Simulation summary

Calculations on Nb12SnSb3 [Pmmm] with r2SCAN yield a bulk elastic modulus of 179 GPa.
With r²SCAN+rVV10, we obtain for Li4ZnBr6 [Cc] a principal EFG component V_zz at the Zn site of -2.16 ×10²¹ V/m², an asymmetry parameter η of the Zn EFG tensor of 0.60, a magnitude of the Zn quadrupole coupling constant of 6.36 MHz and a position of the highest-frequency peak in the zinc NQR spectrum of 1.80 MHz.